With r²SCAN, we obtain for the (11-2) surface of Ce5Nb2O12 (C2/m) a surface energy γ of 0.90 J/m².

Calculations on an Al2Te4Zn(110) slab (I-4) with r2SCAN+rVV10 (remark: may be polar) yield a surface energy γ of 0.62 J/m².

With r2SCAN+rVV10, we obtain for the (110) surface of Li2CdI4 (I-42m) a surface energy γ of 0.25 J/m².

With r2SCAN+rVV10, we obtain for an AuZr(111) slab (Cmcm) a surface energy γ of 1.66 J/m².

With PBEsol, we obtain for an Al5O8Zn(311) slab (F-43m) (remark: perhaps lowered by a distortion) a surface energy γ of 0.31 J/m².

With r2SCAN+rVV10, we obtain for an In4LaNi(110) slab (Cmcm) (spin polarization neglected) a surface energy γ of 1.14 J/m².

Calculations on an AlLiNi3O5(10-1) slab (C2/m) with r2SCAN+U yield a surface energy γ of 1.17 J/m².

With r²SCAN, we obtain for a Hf2NZn(10-10) slab (P63/mmc) a surface energy γ of 1.66 J/m².